DFT results

| Compound | Space group | Method | Result |
|---|---|---|---|
| AlCu2Ta | P6_3/mmc | HSE03 | calculated band gap Eg 0.00 eV |
| Mn4PbSe2Te3 | I-4m2 | r2SCAN meta-GGA | V/N 31.9 Å³/atom |